{"formula": "TiHfZrTaSe8", "sg": "No. 10", "xc": "PET-OMAD-S (machine-learned potential)", "remark": "doubtful: it includes the strain energy of another functional's geometry", "ΔH_mix relative to TiHf2TaSe8 (P2/m) and TiZr2TaSe8 (P2/m) [meV per atom]": 0.300}